With AMSET without the carriers' screening of phonons (r2SCAN's bands fitted to HSE06's, with spin-orbit coupling), we obtain for LaAsP4 (P2_1/m, no. 11) an AMSET-predicted Seebeck coefficient α at 900 K for 10¹⁹ cm⁻³ electron doping of -335 μV/K and an intrinsic electron–polar-phonon scattering rate at 900 K of 75.9 per ps.